Q: What does ωB97M-V/SMD//B3LYP-D4 give for the aqueous cleavage of the Si-F bond of SiF3-F by HO2⁻ (keeping its O-O bond) (microsolvated by 3 extra waters, 1 mol/L etchant, associative route) (remark: this method missed its lab check)?
A: The electronic energy of the fourth transition state relative to the separated reactants (Si-F breaks and 3 H transfers) is -97.0 kJ/mol and the relative electronic energy of the product complex (separated reactants set to zero) is -122.4 kJ mol⁻¹.

Task: estimate the r²SCAN result for the (O_S–H_i) defect complex in 2H-molybdenum disulphide in #194 (2H polytype, at the measured lattice, charge +1, C3v symmetry, local vibrational mode: the 3rd highest of 3).
Answer: deuterium isotopic shift Δν in the harmonic approximation (D substituted for the defect H) -10.5 cm^-1, ratio of harmonic wavenumbers before and after replacing the H atom in the defect with deuterium 1.021 and isotopic shift in harmonic frequency when the defect's ¹⁶O is replaced by ¹⁸O -18.8 cm^-1

Q: What does r2SCAN+rVV10 give for the reaction MoCl5 → MoCl4* + Cl* at a full inhibitor layer of hexanethiol (bound by HexSH → C6H13S* + ½ H2; 6.1 per nm²) on pristine W(110) (1.48 nm² supercell) (remark: not checked against measurements; the inhibitors move aside, over an unknown barrier; the top may be a constrained point on the way into the layer)?
A: The apparent activation energy relative to the separated reactants is 2.08 eV and the shift of the transition-state energy by the inhibitor, inhibited less uninhibited surface, each at its best site is 8.84 eV.

Q: What does RPBE//rev-vdW-DF2 give for the SiF3CH3* → CH3* + SiF3* step on ruthenium/silicon-terminated CsCl-type RuSi(110) (remark: not checked against measurements)?
A: The reaction energy with each species adsorbed separately is 0.30 eV.

Q: What does PBEsol on r2SCAN+rVV10 geometries give for Sr4Ti3O10:Al,Nb (RP structure, 1 Al_Ti and 1 Nb_Ti per 2 f.u.) (lowest arrangement found, stress-free, space group Cmmm, the ideal Ruddlesden-Popper cell's axes a ≤ b) (remark: this method missed its lab check)?
A: The electronic dielectric constant along a is 5.30, the bb component of the electronic dielectric tensor is 5.30 and the optical dielectric constant along the c axis is 5.06.

Q: What does DD-PBE0 on HSE06 geometries give for Au on Ga's site in InGaZnO4 in P2/m (Ga and Zn ordered in rows, charge +1, spin 1/2, about Cs symmetry)?
A: The N↑ − N↓ summed over all Au atoms is 0.24 electrons, the N↑ − N↓ summed over all Ga atoms is -0.01 electrons, the N↑ − N↓ summed over all In atoms is 0.00 electrons, the N↑ − N↓ summed over all O atoms is 0.74 electrons and the N↑ − N↓ summed over all Zn atoms is 0.03 electrons.

Q: What does RPBE ΔSCF on r2SCAN+rVV10 geometries give for a surface Ru atom (bonded to H, 6 Al and 4 Ru; level with the adsorbate-free surface's top heavy atom; one of 2 alike) beside reacted Ru(EtCp)2 (split into C14H17Ru (on Al and Ru) and H (on Ru)) on bare RuAl(110) (coverage 1.00 per nm²) (remark: its lab check passed, but had no case like this; its calibration, in a metal, may not carry over; other products may be lower)?
A: The binding energy of the Ru 3d5/2 photoemission line (zero at the Fermi level, calibrated using one measured line) is 278.64 eV.

Q: What does r2SCAN ΔSCF on r2SCAN+rVV10 geometries give for a Hf atom (in Br3Hf; bonded to 3 Br, and to 4 N of the surface) of the adsorbed product of the step N-H* + HfBr4 → N-HfBr3* + HBr on β-Si3N4(0001) surface with 6.0 NH2 and 6.0 NH groups per nm² (adsorbate coverage of 0.67 per nm²) (remark: not checked against measurements; the product may have lower forms; less sure for a transition metal in a compound)?
A: The Hf 4f7/2 BE shift, initial-state part (reference: Hf bonded to 4 Br in gas-phase HfBr4) is -2.46 eV.

Task: estimate the r2SCAN+rVV10//rev-vdW-DF2 result for HCl adsorbed on Si-terminated C54-TiSi2(111) (remark: the same calculation in rev-vdW-DF2 missed its lab check).
Answer: Ead (negative = bound) -0.23 eV

Task: estimate the r2SCAN+rVV10 result for wurtzite AlN with 16.7% Lu on the cation sublattice ((0001) epitaxial film, +1% biaxial strain, alloy modeled by one Al40Lu8N48 SQS).
Answer: ECN of Al 4.0, mean bond distance of Al to its bonded neighbours 1.912 Å, ECN of Lu 4.0, mean bond distance of Lu to its bonded neighbours 2.161 Å, ECN of N 3.8 and mean bond distance of N to its bonded neighbours 1.931 Å

Q: What does rev-vdW-DF2//r2SCAN+rVV10 give for ZrCp(NMe2)3 adsorbed on fluorinated monoclinic HfO2(-111), with 18.3 F per nm² (coverage 0.76 per nm², intact) (remark: not checked against measurements; partly dissociated, with a bond stretched by over 18%; the surface is metastable, as it has a lower form; a bond of the surface opens)?
A: The energy of adsorption, negative when adsorption is favorable is -1.75 eV.

Task: estimate the ωB97M-V//r2SCAN+rVV10 result for the reaction Ru(EtCp)2 → Ru(EtCp)* + EtCp* (Ru(EtCp)2 = bis(ethylcyclopentadienyl)ruthenium) on bare a-Al2O3 (1.11 nm² supercell) (remark: not checked against measurements; one patch of a glass that a learned potential made).
Answer: ΔE, separated reactants → adsorbed products 0.23 eV